Computed values

Compound  Symmetry  System  Functional  Result
Ga4Au2YCa  Amm2, no. 38  magnesium-on-calcium substitution, 1 in 4  r2SCAN  lattice parameter a 6.670 Å; lattice parameter b 4.457 Å; c 10.24 Å; average distance from the impurity site to the 17 nearest atoms 3.264 Å; change in cell volume per atom -0.968 %
CuHgF5  P-1  Cd substituting for Hg, 1 in 4  PBEsol  lattice parameter a 3.784 Å; lattice parameter b 5.328 Å; c 5.467 Å; average distance from the impurity site to the 6 nearest atoms 2.230 Å; change in cell volume per atom -0.897 %
Pd5Hf3  P4/mmm, no. 123  -  r2SCAN  lattice parameter a 3.425 Å; c 11.71 Å
Al6Au2Pd  Immm, no. 71  -  r2SCAN  lattice parameter a 4.234 Å; lattice parameter b 5.977 Å; c 12.67 Å; crystal density 6.861 g/cc; mean nearest-neighbour distance 2.557 Å; smallest interatomic separation 2.537 Å
WNb2HfN2  P4mm, no. 99  sulfur-on-nitrogen substitution (next to 4 Hf, 1 Nb and 1 W), 1 in 8  r2SCAN  lattice parameter a 3.200 Å; c 8.067 Å; average distance from the impurity site to the 6 nearest atoms 2.422 Å; change in cell volume per atom 3.281 %
Nb2ZrHfSi2  I4mm, no. 107  -  r2SCAN  lattice parameter a 3.820 Å; c 14.73 Å
Ga3Zr5  -  (101) slab, about 7 Å thick  PBEsol  lattice parameter a 10.79 Å; lattice parameter b 12.03 Å; mean nearest-neighbour distance 2.773 Å; thickness between the outermost atoms 5.695 Å
NbBiMnO5  P1, no. 1  -  HSE06  lattice parameter a 5.452 Å; lattice parameter b 7.146 Å; c 7.280 Å